First-principles data

Within HSE06, AuSn5P4 (space group I4/mmm) is found to have a density of states within about 0.2 eV of the Fermi level of 0.345 states/eV per atom.
the TaNiAl2(110) surface (space group P4/mmm) (4.0 Å thick film) was studied in LDA (remark: doubtful: it includes the strain energy of another functional's geometry), where its surface energy equals 2.11 J/m2.
Within PET-OMat-S (machine-learned potential), Cd substituting for In in InBiO2 (space group R-3m) (1 out of 7) is found to have a substitution energy of 0.78 eV.
Within vdW-DF-cx, the YWN3(010) surface (space group C2/m) (7.1 Å thick film) is found to have an electron affinity of 3.83 eV.